DFT results

With PET-OMat-S (machine-learned potential), we obtain for S substituting for P (site 3 of 8) in InGa7P8 (R3m) (1 in 24) a substitutional energy of -0.02 eV.

With r²SCAN+rVV10, we obtain for substitutional As on the Se site (site 2 of 5) in Zr2Sn2S3Se5 (P3m1) (1 of 20 replaced) a substitutional energy of 2.21 eV.

Calculations on substitutional Pb on the Co site in AuCoS2 (P6_3/mmc) (1 of 8 replaced) with DFT (PBEsol) yield a substitutional energy of 2.90 eV.

Calculations on substitutional Pr on the La site in LaAuS2 (C2/m) (1 of 9 replaced) with HSE06 hybrid DFT (remark: doubtful: it includes the strain energy of another functional's geometry) yield a substitutional energy of 0.41 eV.

With rev-vdW-DF2, we obtain for substitutional Bi on the Pb site (site 1 of 3) in Pb4Sn4Se3Te5 (Cm) (1 of 8 replaced) (remark: doubtful: it includes the strain energy of another functional's geometry) a substitutional energy of 0.94 eV.

With DFT-LDA, we obtain for substitutional I on the Te site in Ni5InTe (P4/mmm) (1 of 4 replaced) (remark: doubtful: it includes the strain energy of another functional's geometry) a substitutional energy of 1.01 eV.

With r2SCAN meta-GGA, we obtain for substitutional Pt on the Ni site in CaNi4Ga8 (C2/m) (1 of 8 replaced) a substitutional energy of -0.59 eV.

Calculations on substitutional As on the Si site (site 4 of 5) in Si4C (C2) (1 of 32 replaced) with r2SCAN meta-GGA yield a substitutional energy of 1.49 eV.

With PET-OMat-S (machine-learned potential), we obtain for Zn substituting for In (site 1 of 3) in Ag3In2GaSe6 (C2) (1 in 4) a substitutional energy of 0.34 eV.

With PET-OMAD-S (machine-learned potential), we obtain for Zr substituting for Hf in HfTaC2 (R-3m) (1 in 7) a substitutional energy of 0.09 eV.

Calculations on substitutional Au on the Pd site (site 1 of 2) in Hf5Pd3 (P4/mmm) (1 of 12 replaced) with optB86b-vdW (remark: doubtful: it includes the strain energy of another functional's geometry) yield a substitutional energy of 0.34 eV.

With SevenNet-0 (machine-learned potential), we obtain for substitutional F on the O site (3-fold site) in Sr2InSbO6 (C2/m) (1 of 18 replaced) a substitutional energy of -0.57 eV.